With r²SCAN, we obtain for orthorhombic EuF3 a G-modulus of 52.8 GPa, an E-modulus of 138 GPa, a Poisson's ratio ν of 0.31, a volumetric mass density of 6.82 g cm⁻³, a bulk modulus −V(∂P/∂V) of 119 GPa and an elastic anisotropy index Aᵁ of 0.36. In experiments on EuF3 (Pnma), the density is 6.793 g/cm³ (orthorhombic YF3 type, X-ray density, X-ray diffraction).
Calculations on Eu2InNbO6 (P21/c) with r²SCAN yield a formation energy of -2.9 eV/atom.
Calculations on BaSb2Se4 (Cc) with r²SCAN+rVV10 yield an energy above the convex hull of 80 meV atom⁻¹, a crystal binding energy relative to isolated atoms of 3.52 eV/atom, a volumetric mass density of 5.53 g cm⁻³ and a formation energy with SOC of -0.858 eV/atom.
Calculations on La2MnSb4 (P-4m2) with r²SCAN+rVV10 yield a Drude plasma frequency of 4.43 eV, an RMS Fermi velocity of 9.20 ×10⁵ m/s, a product of electrical resistivity ρ and carrier mean free path λ of 26.8 ×10⁻¹⁶ Ω m², a lowest Drude plasma frequency of 1.14 eV, a Drude plasma energy (maximum over directions) of 5.37 eV and a resistivity–mean free path product along the best axis of 18.8 ×10⁻¹⁶ Ω m².